First-principles data

[r2SCAN+rVV10] α-quartz SiO2(0001) with 9.7 geminal silanols per nm², band of the bend of OH bonded to Si (mixed with the symmetric Si-O stretch of OH bonded to Si; the lower in wavenumber of 2 such; one mode per cell) at the reacting site after the step O-H* + HfCl4 → O-HfCl3* + HCl, 1.4 nm² cell (remark: the product may have lower forms; less sure, as it couples to atoms that were held): share of the assigned vibration in the band = 43 %
[r2SCAN+rVV10] amorphous InGaZnO4 surface with 6.9 OH groups per nm², band of the Hf-O stretch of OH bonded to Hf and In (mixed with the In-O stretch of OH bonded to Hf and In; one mode per cell) at the reacting site after the step O-HfCl3* + H2O → O-HfCl2(OH)* + HCl (earlier: HfCl4 binds at O-H and loses Cl as HCl), in-plane cell area of 1.2 nm² (remark: one small patch, and a learned potential made the glass; other bonds also changed, which the equation doesn't show; the product may have lower forms; less sure, as it couples to atoms that were held): share of the assigned vibration in the band = 50 %
[r2SCAN+rVV10] adsorbate-free Ru(0001), band of the wag of CH2 bonded to N and Ru (mixed with the rock of CH3 bonded to N; one mode per cell) at the reacting site after the step NMe2* → MeN=CH2* + H* (earlier: NMe2 is adsorbed alone), in-plane cell area of 1.0 nm² (remark: the product may have lower forms): share of the assigned vibration in the band = 66 %
[r2SCAN+rVV10] (2×1) reconstruction of clean Ge(001), band of the rock of CH3 bonded to Si (mixed with the wag of SiH2 bonded to C and Ge; 2 modes per cell) at the reacting site after the step SiH3CH3(g) → SiH2CH3* + H* (at the two atoms of one dimer (bare Ge and bare Ge)), in-plane cell area of 2.6 nm² (remark: the product may have lower forms): share of the assigned vibration in the band = 63 %
[r2SCAN+rVV10] hydroxylated α-Al2O3(0001), with 15.3 bridging OH per nm², band of the bend of OH bonded to two Al (mixed with the Al-O stretch of OH bonded to two Al; the 3rd highest in wavenumber of 3 such; one mode per cell) at the reacting site after the step Ru(chd)(CO)3 → Ru(chd)(CO)2* + CO (chd = 1,3-cyclohexadiene), 1.4 nm² cell (remark: the product may have lower forms; less sure, as it couples to atoms that were held): share of the assigned vibration in the band = 41 %
[r2SCAN+rVV10] β-Si3N4(0001) functionalized with NH2 at 6.0/nm² and NH at 6.0/nm², band of the rock of NH2 bonded to two Si (one mode per cell) at the reacting site before the step N-MoF5* + NH3 → N-MoF4(NH2)* + HF (earlier: MoF6 binds at N-H and loses F as HF; one surface proton had also moved), in-plane cell area of 1.5 nm²: share of the assigned vibration in the band = 76 %
[r2SCAN+rVV10] Si(001)-2×1 with all other surface sites capped by H, band of the wag of GeH2 bonded to Ge and Si (mixed with the twist of GeH2 bonded to Ge and Si; bend of SiH bonded to three Si; one mode per cell) at the reacting site after the step Ge2H6(g) → Ge2H5* + H* (at the two atoms of one dimer (bare Si and bare Si)), in-plane cell area of 2.4 nm² (remark: the product may have lower forms): share of the assigned vibration in the band = 50 %
[r2SCAN+rVV10] Ir(111) with a (2×2) O adlayer at quarter-monolayer coverage in fcc hollows, band of the bend of CH bonded to two C and Pt (mixed with the C-C stretch of CH bonded to two C and Pt; the highest in wavenumber of 6 such; one mode per cell) at the reacting site after the step Pt(MeCp)Me3 → C9H15Pt* + H* (Pt(MeCp)Me3 dissociates at a C-H bond of the ring's methyl), in-plane cell area of 1.0 nm² (remark: the product may have lower forms): share of the assigned vibration in the band = 59 %